formula	system	theory	remark	O Bader charge (ground state) [e]	Bader charge of O with the core hole (hole charge included) [e]	adsorbate Bader electron gain in the core-hole state (overstates charge transfer)
dried amorphous SiO2 surface with strained, exposed Si and a free OH density of 1.4 nm⁻²	O atom (bonded to H and C, and to Si of the surface) of intact adsorbed iPrOH, 0.69 nm⁻² coverage	r2SCAN on r2SCAN+rVV10 geometries	one small patch, and a learned potential made the glass; the surface is metastable, as it has a lower form; at best metastable, as a reacted form is lower	-1.26	-0.84	0.14